Ac-Pd-Bi compound Ac<sub>4</sub>Pd<sub>5</sub>Bi in No. 71 / r2SCAN / width of the middle 80% of the filled Pd d states: 1.92 eV